Computed values

Task: estimate the RPA@r2SCAN result for K4SeS3 (space group P3m1).
Answer: enthalpy of mixing ΔH_mix from the P63/mmc end members KS and KSe 0.914 meV/atom